Simulation summary

formula	space group	case	method	remark	result
U2O2Te	I4/mmm	-	DFT-HSE06	-	highest spin moment of any atom 2.115 Bohr magnetons
CaZrF6 (calcium hexafluorozirconate)	Cmme	neutral Ca-on-Zr antisite defect, 32 atoms/cell	WC	doubtful: the cell's symmetry or starting geometry may have kept it from a lower structure	highest spin moment of any atom 0.257 Bohr magnetons
kutnohorite CaMnC2O6	-	Bi-for-Mn substitution, on 1 of 4 sublattice sites	DFT-r2SCAN	-	highest spin moment of any atom 4.583 Bohr magnetons
Gd2SCl4	C2/c	-	PBEsol+SOC	doubtful	highest spin moment of any atom 6.740 Bohr magnetons; largest magnitude of the atomic orbital moment μL 0.025 Bohr magnetons
CsFeMo2O8	P-3	neutral O vacancy (4-fold site), 36-atom cell	DFT-PBEsol	not the ground state	highest spin moment of any atom 3.722 Bohr magnetons
TlCrO2Cl2	Pmm2	-	DFT-HSE06	-	highest spin moment of any atom 2.922 Bohr magnetons
Fe2InGa3Se8	C2	-	DFT-HSE06	-	highest spin moment of any atom 3.484 Bohr magnetons
NiPtO3	R-3	(11-20)-oriented surface, 5.1 Å slab	HISS	not the ground state	highest spin moment of any atom 1.739 Bohr magnetons
MnGeO3	C2/c	(001) surface, 7.7 Å film	DFT-HSE06	not the ground state	highest spin moment of any atom 4.425 Bohr magnetons
Cr2HfZrN4	R3m	-	DFT-HSE06	-	highest spin moment of any atom 2.524 Bohr magnetons
α-copper gallium oxide	-	Mo-for-Ga substitution, with 25% molybdenum	DFT-PBEsol	doubtful: two programs disagree under PBEsol	highest spin moment of any atom 1.562 Bohr magnetons
Li2NiO3	C2/m	(010) surface, 4.2 Å film	PBEsol+SOC	-	highest spin moment of any atom 0.928 Bohr magnetons; largest magnitude of the atomic orbital moment μL 0.042 Bohr magnetons
RbAuI4O12	C2	neutral I vacancy (site 2 of 2), 36 atoms/cell	DD-PBE0	doubtful: the result may have an error that comes from the set-up or the analysis	highest spin moment of any atom 0.345 Bohr magnetons
Rb3KAg2Sb2	Pm	Te-for-Sb substitution (site 2 of 2), on 1 of 8 sublattice sites	TASK	-	highest spin moment of any atom 0.066 Bohr magnetons
Pt3Al	I4/mcm	Co substituting for Al, 1 in 8	DFT-HSE06	-	highest spin moment of any atom 2.711 Bohr magnetons
chalcopyrite copper indium diselenide	-	Ni-for-Cu substitution, with 10% nickel	DFT-PBEsol	-	highest spin moment of any atom 0.574 Bohr magnetons